First-principles data

We ran DFT (r2SCAN) on As replacing Sb in PbSb2O6-type calcium metaantimonate (1 in 16) and found that its lattice parameter along the a axis is 5.231 Å, its c-axis lattice parameter is 5.037 Å, its average distance from the impurity site to the 6 nearest atoms is 1.858 Å and its volume change per atom is -0.874 %.
We ran DFT-PBE on PbCdTe2 (R-3m, no. 166) and found that its lattice parameter along the a axis is 4.480 Å, its c-axis lattice parameter is 21.87 Å, its ρ_calc is 7.532 g/cm^3, its mean nearest-neighbour distance is 3.121 Å and its smallest interatomic separation is 3.075 Å.
We ran DFT (LDA) on Ga3Al2P3As2 (R3m) and found that its lattice parameter along the a axis is 3.882 Å, its c-axis lattice parameter is 47.59 Å, its ρ_calc is 4.057 g/cm^3, its mean nearest-neighbour distance is 2.362 Å and its smallest interatomic separation is 2.332 Å.
When Fe replacing W in WSiC2 (P3m1, no. 156) (11.1% Fe) is calculated with DFT-PBEsol, the lattice parameter along the a axis is 3.082 Å, the c-axis lattice parameter is 5.542 Å, the average distance from the impurity site to the 4 nearest atoms is 1.964 Å and the volume change per atom is -1.136 %.